First-principles data

r2SCAN meta-GGA predicts that interstitial Ar in OsAl (space group Pm-3m, no. 221) (most stable site, Ar next to 4 Al and 2 Os, host Os displaced off the lattice sites) has a q_Bader(Ar) of -0.49 e and a Bader atomic volume of argon of 13.2 Å3. r2SCAN meta-GGA gives an extra Ar atom in amorphous WN (in one cell, at the highest saddle of the easiest endless path, with nearby atoms W 2.22, N 2.35, N 2.41, W 2.47, N 2.54 Å away) (remark: a learned potential made the glass) a Bader atomic charge q(Ar) of -0.13 e, an approximate V̄_Ar per atom of 20.5 Å3 and a maximum host-atom displacement d_max (found for nitrogen) of 1.75 Å.